DFT results

1. NaI·2H2O (P-1): the static χ⁽²⁾, static, by perturbation theory largest static d for like polarisations 0.00 pm/V, powder-averaged static d 0.00 pm/V
2. orthorhombic Rb2AgVS4 (#70): r²SCAN+rVV10 formation energy -1.12 eV/atom
3. tetragonal BaSrI2F2 (#99): rev-vdW-DF2 net magnetic moment 0.00 μB/atom
4. monoclinic TiNbS6 (#6), element: Ti: r²SCAN+U (U by linear response) band gap by r2SCAN with its own U alone 0.86 eV
5. LaNiSb2 (P4/nmm): r2SCAN net magnetic moment 0.00 μB/atom
6. monoclinic LiNbTeO5 (#4): r2SCAN volume 13.7 Å³/atom
7. tetragonal Sr4SbAsO (#107): r²SCAN+rVV10 density 4.62 g/cm³, energy above competing phases -1 meV/atom, cohesive energy 4.22 eV/atom
8. monoclinic La6Ge2I5Br2 (#12): r²SCAN+rVV10, from the Fermi surface mean plasma frequency 1.72 eV